Calculated properties

| Compound | Symmetry | Functional | Magnetization M [Bohr magnetons per atom] |
|---|---|---|---|
| Cs2LuInF6 | Fm-3m | DFT (r2SCAN) | 0.00 |
| Ti2F5 | C2/c | r2SCAN+U | 0.43 |
| Ba₂Mn₃CuSb₄ | I4̄2d, no. 122 | DFT (PBE) | 0.40 |
| Sr(OH)2·2H2O | Fmm2 | r2SCAN+rVV10 | 0.00 |